DFT results

Calculations on rhombohedral ordered CdSe0.5Te0.5 in R3m (in the unit cell of Hg2SeTe) with Stillinger-Weber (force field) yield a frequency of the lowest Γ-point optical mode (negative values denote imaginary frequencies) of 62.53 1/cm.

With PET-OMat-S (machine-learned potential), we obtain for CoAuGe2 in Pmn21 (-1.5% uniaxial strain along [100]) an elastic strain energy of 0.470 meV per atom and a tension-positive uniaxial stress of -0.626 GPa.

With PBE+D3(BJ), we obtain for Mo2Se3Te in P3m1 (+0.8% biaxial strain in the (0001) plane) a strain perpendicular to the (0001) plane of -0.332 %.

Calculations on orthorhombic ordered Hf0.5Ti0.5C in Pmmn ((010) in-plane biaxial strain of +1.5%) with SevenNet-l3i5 (machine-learned potential) yield a volume per atom of 11.7 Å³/atom.

With vdW-DF, we obtain for RbK2Mn2F7 in I4/mmm (+1.5% biaxial strain in the (001) plane) (remark: not the ground state) a maximum site-projected spin moment of 4.641 Bohr magnetons.

Calculations on rhombohedral InB4As5 in R3m with PBE yield a DOS within ~0.2 eV of E_F of 0.202 states/eV per atom.

Calculations on trigonal ordered WSnS1.5Se2.5 in P3m1 (P = 6 GPa) with PBE+D3(BJ) yield a DOS within ~0.4 eV of E_F of 0.292 states/eV per atom.

With PET-MAD-S 1.6 (machine-learned potential), we obtain for Ru2Pt in C2/c a volume per atom of 14.0 Å³/atom.

Calculations on orthorhombic In2GaAs3 in Cmc2_1 with PET-OMat-S+D3(BJ) (machine-learned potential) yield a formation enthalpy of -0.20 eV per atom.

With PBEsol, we obtain for BaSr2Ti3O9 in P4/mmm (+3% uniaxial strain along [110], other dimensions held) a ⟨d_NN⟩ of 2.129 Å, a shortest Ba–X distance (X in the first shell) of 2.773 Å and a d_max from Ba to its first coordination shell of 2.856 Å.

With PBE, we obtain for orthorhombic Mn2AlO4 in Imma ((001) in-plane biaxial strain of +0.5%) a lattice parameter a of 6.101 Å, a cell parameter along the b axis of 6.101 Å, a unit-cell edge length c of 8.024 Å, a mass per unit volume of 4.466 g/cc, a ⟨d_NN⟩ of 1.867 Å and a shortest Mn–X distance (X in the first shell) of 1.992 Å.

Calculations on tetragonal WSe3 (tungsten triselenide) in P4/ncc with r2SCAN yield an orientationally averaged effective hole mass (harmonic average) of 0.904 m_e.